r2SCAN+rVV10 gives one H2O molecule in amorphous phase of Nb2O5 (at one cell's bottleneck, in a ring of 5 Nb and 5 O atoms, centred 1.65 Å from the nearest atom of the undisturbed glass, closest contact H to O 2.17 Å) (remark: a learned potential made the glass; bonds of the glass change; for the intact gas, which may also react with the glass; one of the path's saddles is unconfirmed, so the barrier may be too low; a lower path may be missing) a jump distance of 2.7 angstrom, a greatest start-to-end displacement of an atom of the glass matrix in the activated hop of 1.3 angstrom, a migration energy E_m for that individual jump from its shallower side, computed with coarser settings of 0.51 eV and an E_TS − E(deeper site) for that single hop at coarser settings of 1.09 eV.

PBE0-D3(BJ) on r2SCAN+rVV10 geometries predicts that the reaction Si-O + NH3 → Si-NH2 + H-O of one molecule with one Si-O bond in amorphous TiSi2O6 (at one 1.61 Å bond picked as typical, with the attacked Si bonded to 4 O, and the leaving O to 2 Si at an angle of 134° to the bond) (remark: barely checked against measurements; a learned potential made the glass; other bonds change too; probably about 0.2 eV too low, to judge by coupled cluster on molecules; the search is unsure in glasses with a metal; includes the molecule's move from another atom, where it may react more easily; the attacked bond doesn't fully break) has a transition-state energy above the molecule's lowest state beside the bond of 2.84 eV.